DFT results

B₄SbP₃ (space group #215) by PBE -> energy of mixing from BP and BSb in the F-43m structure 119.4 meV/atom